With GLLB-SC, we obtain for a sheet of CdI2 an average electron effective mass of 0.49 mₑ. Calculations on Si2C3 in I-4m2 with CHGNet 0.3.0 (machine-learned potential) yield a cell volume per atom of 9.5 Å^3/atom. With GFN1-xTB (tight binding), we obtain for Al2PAs in R3m (+0.75% biaxial strain in the (0001) plane) a strain energy E_s of 1.077 meV per atom and a mean biaxial stress (tension positive) of 1.054 GPa. With HSE06@PBE, we obtain for RbTlBi2O4 in C2 a calculated band-gap energy of 3.11 eV. With DFT (PBEsol), we obtain for ordered Sn0.5Ge0.5S0.25Se0.75 in R-3m a heat of formation of -0.33 eV atom⁻¹. Calculations on HfTaSe4 in P2/m (under biaxial strain of -2.4% in the (100) plane) with PBE+D3(BJ) yield a longest Se bond length in the first coordination shell of 2.635 Å and an ε_zz (z normal to the (100) plane) of 0.980 %. With GFN1-xTB (tight binding), we obtain for ordered GaAs0.875P0.125 in P3m1 (under biaxial strain of -2.4% in the (0001) plane) a strain energy E_s of 11.49 meV per atom and a mean biaxial stress (tension positive) of -3.396 GPa. With DFT-LDA, we obtain for Pb2SnO3 in P21/m (under uniaxial strain of -3.6% in the [100] direction) a strain energy E_s of 1.783 meV per atom and an applied uniaxial stress (σ > 0 for tension) of -0.887 GPa.